Simulation summary

formula, space group, system, functional, mean lattice constant a (of the host's cell) [Å]
indium(III) phosphide (InP), "F-43m, no. 216", "ordered Al-for-In substitution (1 per 8 In sites), neutral In7AlP8 cell of symmetry F-43m", RPBE, 5.954
germanium (Ge), "Fd-3m, no. 227", "ordered S-for-Ge substitution (1 per 16 Ge sites), neutral Ge15S cell of symmetry R3m", RPBE, 5.853
copper (Cu), "Fm-3m, no. 225", "ordered W-for-Cu substitution (1 per 16 Cu sites), neutral Cu15W cell of symmetry Im-3m", DFT-PBEsol, 3.600